Compound; Case; Functional; Remark; Apparent barrier (transition state vs. separated reactants) [eV]; Activation barrier from the adsorbed state [eV]; Increase in TS energy caused by the inhibitor, relative to the uninhibited surface, each at its best site [eV]; E(adsorbed products) − E(separated reactants) [eV]; Overall reaction energy, separated reactants to separated products [eV]
OH-terminated amorphous SiO₂ (4.1 OH nm⁻²); "reaction O-H* + AlMe3 → O-AlMe2* + CH4 (AlMe3 = trimethylaluminium) at a full inhibitor layer of (dimethylamino)trimethylsilane (bound by SiMe3(NMe2) + H* → SiC3H9* + C2H7N; 2.8 per nm²), less one molecule per cell,, surface cell area 1.45 nm²"; optB88-vdW//r²SCAN+rVV10; "not checked against measurements; one patch of a glass that a learned potential made; the slab has a lower form"; -0.33; 0.66; 0.60; -2.70; -2.42